Au5CuSn6 (10-10) (P-3m1) (thickness t = 3.7 Å) was studied in PBEsol, where its density of states within about 0.2 eV of the Fermi level equals 0.595 states/eV per atom.

Within PBE, tetragonal palladium(II) fluoride (0 0 1) (thickness t = 6.9 Å) is found to have a surface energy of 0.59 J/m².

Within PET-MAD-S 1.6 (machine-learned potential), neutral V_Mo (site 2 of 2) in MoN (molybdenum mononitride) (P63/mmc) (32-atom cell, N-rich growth conditions) is found to have a formation energy of -1.16 eV.

Within vdW-DF-C09, a slab cut parallel to the (10-10) plane of ZrN (zirconium nitride) (ca. 8 Å thick, outermost zirconium exchanged for molybdenum) is found to have a theoretical band gap of 0.00 eV.